Calculated properties

Crystal  Space group  System  Theory  Remark  Result
low-density non-crystalline InGaZnO4 (mass density 4.75 g/cm³)  -  Zn atom (with a share of the trapped electrons; neighbours O at 1.97, 2.06 and 2.10 Å; nearest metal Ga at 2.45 Å; 2.72 Å from the defect) at interstitial H (charge -1; as a hydroxyl; nearest metals Zn at 2.6 Å, Zn at 2.7 Å, In at 3.0 Å, Ga at 3.5 Å and In at 3.8 Å)  r²SCAN  a learned potential made the glass; the structure isn't a minimum in HSE06; metals trap two of the electrons, and in HSE06 such forms are almost never as stable as charge +1; includes a lasting rearrangement of the glass  additional s electron count in the atom's sphere compared with its defect-free value 0.07
aqueous-phase oxidation of Ge(SiH3)2(OH)-SiH3 (a model cluster for SiGe) with H2O2 at the Ge-Si bond  -  reactants plus 3 explicit H2O, etchant conc. 1 M, multistep oxidative route  r²SCAN-D4/SMD//B3LYP-D4  this method missed its lab check  free energy of INT1 (bond still intact) relative to isolated reactants at 25 °C 65.5 kJ mol⁻¹; Gibbs energy of the second intermediate relative to the separated reactants, with the bond intact, 25 °C 49.9 kJ mol⁻¹; relative free energy of intermediate 3 with respect to the isolated reactants (bond broken and not replaced, at 25 °C) 49.1 kJ mol⁻¹; Gibbs energy of the fourth transition state relative to the separated reactants (Ge-O forms and O-O breaks, 25 °C) 54.2 kJ/mol; ΔG(separated reactants → product complex) at 25 °C -419.7 kJ mol⁻¹
4H-carborundum  P6_3mc  Al_Si–Sc_Si center, 4H polytype, charge -1, spin 1/2, on the hexagonal site of Si and the quasi-cubic site of Si, about Cs symmetry, nucleus: C with 4 Si at 1.87 to 1.91 Å, 2.81 Å from the atom with the most spin, mean of 2 alike  r²SCAN on HSE06 geometries  -  net spin within the atom's Voronoi cell 0.057 electrons
β-Si3N4(0001), bare and reconstructed  -  one impact of a neutral 25 eV Br atom, normal incidence, aim offset 0.1 Å from the highest Si atom, miss distances 0.10 Å from Si 0.6 Å under the top and 1.66 Å from N at the top, slab 0 K  r²SCAN  not checked against measurements; one trajectory, not a mean; too near zero to tell its sign  lasting energy change of the relaxed slab holding the Br and whatever left it, at rest, relative to the untouched slab and the free projectile -0.53 eV
GaSb (gallium(III) antimonide)  F-43m  Cu interstitial at the Sb-core 90° Shockley partial dislocation, Burgers vector 1/6⟨112⟩, line along ⟨110⟩, glide plane (111), core structure: glide set, with the double-period reconstruction, one defect per 17.3 Å of line  r²SCAN  not checked against measurements; includes the potential of a charged line, which depends on the cell  core-site defect level (-1/-3) above bulk Ev 0.12 eV
amorphous SiO2 with 4.1 OH/nm²  -  band of the Si-Cl stretch of Cl bonded to Si (one mode per cell) at the reacting site after the step O-H* + SiMe3Cl → O-SiMe2Cl* + CH4, 1.5 nm² supercell  r²SCAN+rVV10  one small patch, and a learned potential made the glass; the product may have lower forms  mean bond distance of the stretching bonds 2.097 Å; k∥ (Cartesian, interatomic, along the bond) 10.9 eV/Å²
a single W adatom on Cu(111) with W in a quarter of its top layer  -  -  RPBE  not checked against measurements; the adatom is metastable, as it's lower once it enters or rearranges the surface; it may sink or react before it hops; the adatom is partly embedded, or the surface buckles under it; the added element's arrangement is assumed  minimum activation energy for surface diffusion by hopping 0.493 eV; Ea for exchange with a surface atom 0.808 eV
[WO(C2H4NO2)(OH)2(H2O)] dissolved in water  -  distorted octahedral, doublet, ligand bound by 1 amine N and 1 carboxyl O; ligand, in any protonation state: glycinate  ωB97M-V/SMD//B3LYP-D4 with no outer waters  -  net atomic charge of tungsten from intrinsic atomic orbitals 1.89 e; intrinsic atomic orbital charge on the glycinate ligand -0.48 e; mean partial charge per coordinated hydroxide in the intrinsic atomic orbital basis -0.46 e; IAO charge on the oxo ligand -0.71 e; IAO charge on the water ligand 0.21 e; highest IAO charge on any H atom 0.448 e
decomposition of Al(CH3)2Cl* to Al(CH3)Cl* + CH3* on the (110) face of RhAl terminated by both aluminum and rhodium and carrying 15.8 Al adatoms per square nanometer  -  1.01 nm² surface supercell  harmonic transition-state theory on rev-vdW-DF2  this method missed its lab check on clean surfaces' barriers; the surface itself rearranges; may be too fast, as any rise to the separated fragments isn't counted  base-10 logarithm of the forward reaction rate constant in s⁻¹ at 200 °C 12.3; base-10 logarithm of the forward reaction rate constant in s⁻¹ at 300 °C 12.4; base-10 logarithm of the forward reaction rate constant in s⁻¹ at 400 °C 12.4; reactive sticking coefficient at 300 °C (log10) 0.0
Ru (elemental ruthenium)  P6_3/mmc  Ta_Ru-C_i pair, 96-atom host supercell  PBEsol on rescaled r²SCAN geometries  not checked against measurements; only an order of magnitude, with no vibrational entropy  common logarithm of the equilibrium pair formation constant at 100 °C (pairs over the product of unbound solutes, each normalised per host atom, at infinite dilution) 3.9; common logarithm of the equilibrium pair formation constant at 400 °C (pairs over the product of unbound solutes, each normalised per host atom, at infinite dilution) 2.5
clean GaN(10-10)  -  ordered monolayer of the carboxylic acid C13H10O2 (R-COOH → RCOO* + H*, R = biphenyl-4-yl, H* on a surface anion), grafting density 3.04 molecules/nm², 1 per simulation cell  rev-vdW-DF2  not checked against measurements  average reaction energy per adsorbate (uncoated surface and gas as reference, negative = favourable) -4.08 eV; ΔE_rxn per unit area (vs uncoated surface + gas, negative if exothermic) -12.4 eV/nm²
GaAs (gallium monoarsenide)  F-43m  ordered Si-for-Ga substitution (1 per 8 Ga sites), F-43m Ga7SiAs8 cell, zero net charge, (111)[11-2] shear deformation with all other strains free to relax  r²SCAN  -  shear stress (true) at 1.4% applied shear strain 0.27 GPa; shear stress (true) at 3.5% applied shear strain 0.59 GPa; shear stress (true) at 7% applied shear strain 1.14 GPa; shear stress (true) at 10.5% applied shear strain 1.79 GPa; shear stress (true) at 14% applied shear strain 2.48 GPa; shear stress (true) at 17.5% applied shear strain 3.20 GPa
SiCl4* → SiCl3* + Cl* on the Si-terminated CoSi2(111) surface with 3.6 CO/nm² preadsorbed  -  1.12 nm² surface supercell  harmonic transition-state theory on RPBE//rev-vdW-DF2  may be too fast, as any rise to the separated fragments isn't counted  log10 of the unblocked reaction probability per gas-surface encounter at 300 °C (no blocking by the layer) -21.3
hydroxylated (-111) surface of monoclinic HfO2 with 2.3 terminal OH/nm² and 2.3 bridging OH/nm²  -  band of the bend of OH bonded to two Hf (the highest in wavenumber of 3 such; one mode per cell) at the reacting site after the step O-H* + Si2Cl6 → O-Si(SiCl3)Cl2* + HCl (SiCl3 = trichlorosilyl), 1.3 nm² supercell  r²SCAN+rVV10  such values missed their lab check in r2SCAN+rVV10; the product may have lower forms  wave number (harmonic) 1039 cm^-1; harmonic frequency with H replaced by D 758 cm^-1
bond-breaking step HCOOH* → CHOH* + O* on chlorine-precovered rhodium (211), 5.6 Cl nm⁻²  -  1.07 nm² surface supercell  harmonic transition-state theory on RPBE//rev-vdW-DF2  the barrier may be too high, as the path starts above the reactants' lowest state; the reactant is unbound in this method, so this means little  base-10 logarithm of the forward reaction rate constant in s⁻¹ at 200 °C -9.7; base-10 logarithm of the forward reaction rate constant in s⁻¹ at 300 °C -5.9; base-10 logarithm of the forward reaction rate constant in s⁻¹ at 400 °C -3.3
amorphous Ga-Zn-O with Ga:Zn = 1:1  -  O atom (bonded to 2 Ga and 1 Zn; 3.20 Å from the defect) at an O vacancy (charge 0; the missing O was bonded to 1 Ga and 2 Zn; nearest metals Ga at 1.5 Å, Zn at 1.6 Å, Zn at 1.8 Å, Zn at 2.9 Å and Zn at 3.8 Å)  LAK on r²SCAN geometries  such values missed their lab check; a learned potential made the glass  C_Q (e²qQ/h) of ¹⁷O 4.64 MHz